Simulation summary

gas-phase dipolar dissociation e⁻ + W(C$_{2}$H$_{4}$)(CO)$_{4}$ → W(C$_{2}$H$_{4}$)(CO)$_{3}$⁻ + CO⁺ + e⁻ | r2SCAN-D4//ωB97X-D3(BJ) (remark: not checked against measurements) | thermochemical threshold at 0 K: 13.88 eV
gas-phase ion-pair formation e⁻ + SeH(OiPr) → SeH⁻ + OiPr⁺ (rearranged) + e⁻ | PBE0-D3(BJ)//ωB97X-D3(BJ) (remark: not checked against measurements) | thermochemical threshold at 0 K: 5.67 eV
gas-phase dissociative electron attachment e⁻ + BCl3(py) → BCl2(py)⁻ + Cl, py: pyridine | PBE0-D3(BJ)//ωB97X-D3(BJ) (remark: not checked against measurements) | thermochemical threshold at 0 K: 2.82 eV
gas-phase dissociative ionization e⁻ + TMCTS → C4H15O4Si4⁺ (SMILES C[Si]1O[SiH](C)O[SiH](C)O[SiH](C)O1) + H + 2 e⁻, parent molecule: 2,4,6,8-tetramethylcyclotetrasiloxane | r2SCAN-D4//ωB97X-D3(BJ) (remark: not checked against measurements) | thermochemical threshold at 0 K: 9.72 eV
reaction In(SH)$_{2}$(g) + e⁻ → In(SH)(g) + SH⁻(g) | B2GP-PLYP-D3(BJ)//ωB97X-D3(BJ) (remark: not checked against measurements) | thermochemical threshold at 0 K: -0.85 eV
gas-phase dissociative ionization e⁻ + TaCl4(OEt) → TaCl4⁺ + OEt + 2 e⁻ | B2GP-PLYP-D3(BJ)//ωB97X-D3(BJ) (remark: not checked against measurements; a structure keeps a stray imaginary mode) | thermochemical threshold at 0 K: 11.31 eV
gas-phase dissociative ionization e⁻ + Hmmp → (CH3)2COH⁺ + CH2OMe + 2 e⁻, parent molecule: 1-methoxy-2-methyl-2-propanol | r2SCAN-D4//ωB97X-D3(BJ) | thermochemical threshold at 0 K: 9.35 eV
gas-phase dissociative ionization e⁻ + Rh(acac)(CO) → Rh(CO) + acac⁺ (rearranged) + 2 e⁻, acac: acetylacetonato | ωB97M-V//ωB97X-D3(BJ) (remark: not checked against measurements) | thermochemical threshold at 0 K: 11.60 eV
gas-phase dissociative electron attachment e⁻ + Ti(NH2)2(NMe2)2 → Ti(NH2)(NMe2)2⁻ + NH2 | ωB97M-V//ωB97X-D3(BJ) (remark: not checked against measurements; a ground state's spin is unsure) | thermochemical threshold at 0 K: 3.69 eV
gas-phase ion-pair formation e⁻ + MgCl(NMe2) → Mg(NMe2)⁺ + Cl⁻ + e⁻ | CCSD(T)//ωB97X-D3(BJ) (remark: not checked against measurements; a ground state's spin is unsure) | thermochemical threshold at 0 K: 8.30 eV
gas-phase dissociative ionization e⁻ + GeMe3(SMe) → GeMe3 + SMe⁺ + 2 e⁻ | PBE0-D3(BJ)//ωB97X-D3(BJ) (remark: not checked against measurements) | thermochemical threshold at 0 K: 12.43 eV
gas-phase dissociative electron attachment e⁻ + SiCpCl3 → SiCl3⁻ + Cp | PBE0-D3(BJ)//ωB97X-D3(BJ) (remark: not checked against measurements) | thermochemical threshold at 0 K: 0.27 eV